Computed values

With r2SCAN meta-GGA, we obtain for an In atom (bonded to 5 O and 1 H; to 5 O without the defect; 2.03 Å from the defect) at an O vacancy holding one H (charge +1; as H on metal; the missing O was bonded to 3 In; nearest metals In at 2.0 Å, In at 2.1 Å, In at 2.3 Å, Zn at 3.1 Å and In at 3.1 Å) in a-InGaZnO$_4$ (remark: such values missed their lab check, which had only other elements; a learned potential made the glass) a ¹¹⁵In NMR quadrupolar coupling parameter C_Q of -196 MHz and an EFG asymmetry parameter η of 0.22.